Computed values

compound	case	theory	remark	energy per atom to break the cluster up completely into isolated adatoms on the surface [eV]
W_6 cluster on the bare buckled-dimer Si(100) surface in its p(2×2) cell	lowest form found, unreacted with the surface	DFT-PBEsol	the same calculation in r2SCAN+rVV10 missed its lab check; may include a change of the surface itself; an atom lies within the surface; rests on an intact structure that is metastable against reacting with the surface	0.96